{"compound": "Nb2MoSi", "space_group": "P42/mmc", "method": "DFT-PBEsol", "mean atomic volume [Å³ per atom]": 15.5}
{"compound": "Hf4 O4 Ti3 Zr1", "space_group": "Cm", "method": "MACE-MPA-0 (machine-learned potential)", "mean atomic volume [Å³ per atom]": 14.4}
{"compound": "Ca1 Mg6 Pr1", "space_group": "P-6m2", "method": "DFT-PBEsol", "mean atomic volume [Å³ per atom]": 26.1}
{"compound": "La2 Rh1", "space_group": "R-3m", "method": "DFT (r2SCAN)", "mean atomic volume [Å³ per atom]": 32.1}